Computed values

PBEsol+DMFT at 600 K gives CaNiPt3O8 (R-3m) a share of the density of states projected onto magnetic ions at the poorer edge of that gap of 0.0 %. PBEsol+DMFT at 600 K gives Ba2CoWO6 (Fm-3m) a share of the density of states projected onto magnetic ions at the poorer edge of that gap of 4 %. PBEsol+DMFT at 600 K predicts that CrRuCl6 (C2) (double counting: following, kelvin: 600) has a share of the density of states projected onto magnetic ions at the poorer edge of that gap of 74 %. PBEsol+DMFT at 600 K predicts that PdCrCl6 (C2/m) has a share of the density of states projected onto magnetic ions at the poorer edge of that gap of 39 %. PBEsol+DMFT at 600 K predicts that CoSc2RuO6 (R3) (double counting: following, kelvin: 600) has a share of the density of states projected onto magnetic ions at the poorer edge of that gap of 72 %. PBEsol+DMFT at 600 K predicts that Na2FeSe2 (Ibam) (double counting: following, kelvin: 600) has a share of the density of states projected onto magnetic ions at the poorer edge of that gap of 76 %. PBEsol+DMFT at 600 K predicts that CsMoP2S7 (C2) (double counting: following, kelvin: 600) has a share of the density of states projected onto magnetic ions at the poorer edge of that gap of 62 %. PBEsol+DMFT at 600 K gives CoRh2Se4 (Fd-3m) (double counting: following, kelvin: 600) a share of the density of states projected onto magnetic ions at the poorer edge of that gap of 10 %. PBEsol+DMFT at 600 K gives LiLa2CoO6 (R-3) (double counting: following, kelvin: 600) a share of the density of states projected onto magnetic ions at the poorer edge of that gap of 50 %. PBEsol+DMFT at 600 K predicts that manganese bromide (MnBr2) (P-3m1) (double counting: following, kelvin: 600) has a share of the density of states projected onto magnetic ions at the poorer edge of that gap of 0.0 %.